First-principles data

CaPd5 (P6/mmm)
functional: r2SCAN+rVV10
bulk modulus B_0: 136 GPa